Calculated properties

| formula | space group | functional | computed absorption onset relative to the band gap [eV] | photon energy at which the direct absorption coefficient reaches 10 μm⁻¹ [eV] | linear absorption coefficient (direct transitions, 589 nm) [per μm] | ideal solar cell efficiency for a 0.5 μm thick absorber with direct absorption only [%] |
|---|---|---|---|---|---|---|
| Br3CeCl | C2/m | r2SCAN+rVV10 shifted to the HSE06 gap | 0.07 | 2.12 | 9.0 | 22.6 |
| Sr2NpN3 | Cmc21 | r2SCAN shifted to the HSE06 gap | 0.00 | 2.06 | 13 | 21.9 |
| Br6Hg2Rb2U | C2/m | r2SCAN+rVV10 shifted to the HSE06 gap | 0.62 | 3.24 | 0.00 | 4.9 |
| C26H16N8O4 | P-1 | r2SCAN+rVV10 shifted to the HSE06 gap | 0.14 | 2.32 | 0.00 | 15.4 |
| HfRh2Sb2Ti | Pm | r2SCAN shifted to the HSE06 gap | 0.52 | 2.31 | 3.1 | 17.5 |
| CuMgO4Pd | Imma | r2SCAN shifted to the HSE06 gap | 0.57 | 3.30 | 0.00 | 7.1 |
| Ca2TiMoO6 | P21/c | r2SCAN+U shifted to the HSE06 gap | 0.44 | 1.68 | 0.58 | 19.0 |
| AmO3Zr | Pnma | r2SCAN shifted to the HSE06 gap | 0.12 | 1.83 | 19 | 28.3 |
| CaIrF6·2H2O | P21/c | r2SCAN shifted to the HSE06 gap | 0.06 | 5.86 | 0.00 | 6.6 |
| Os2OCl8 | C2/m | r2SCAN+rVV10 shifted to the HSE06 gap | 0.13 | 2.26 | 3.7 | 23.3 |
| AgBi2FS3 | P21/m | r2SCAN shifted to the HSE06 gap with spin–orbit coupling | 0.39 | 2.01 | 14 | 22.5 |
| Cu2LaO2Se2Y | P4mm | r2SCAN shifted to the HSE06 gap | 0.06 | 3.27 | 0.00 | 13.3 |